{"formula": "orthorhombic RhNiSr2", "sg": "Amm2", "xc": "DFT-r2SCAN", "highest magnetic moment on any atom [μB]": 0.49, "magnetization [T]": 0.00, "magnitude of the spin polarisation of the Fermi-level density of states [%]": 0.00, "energy by which FM order is favored over the best competing order [meV per magnetic atom]": -7}
{"formula": "cubic Ni3MgO4", "sg": "Pm-3m", "case": "(100)-oriented surface, against: GaAs", "xc": "HSE06, as a correction to r2SCAN+U", "remark": "from the mean of two faces 0.4 eV apart", "HSE06 ionisation potential (IP) [eV]": 5.76, "electron affinity (EA) from the HSE06 hybrid functional [eV]": 1.09}
{"formula": "monoclinic Rh3Dy2Si5", "sg": "C2/c", "case": "(010)-oriented surface", "xc": "DFT-r2SCAN", "E_vac − EF [eV]": 4.07}
{"formula": "Hf3ZnO", "sg": "Cmcm", "xc": "DFT-r2SCAN", "V/N [A^3/atom]": 16.2}